Calculated properties

dangling-bond Si atom (neighbours: two N, one O) exchanged for B, near the interface of Si$_{2}$N$_{2}$O on Si(001), 3.4 Å into the amorphous Si2N2O from interface 2 / HSE06 hybrid DFT (remark: one site in one model; not checked against measurements) / passivation reaction energy (negative if exothermic) exchanging atoms with α-rhombohedral B and Si (Fermi level at mid-gap of Si): -0.30 eV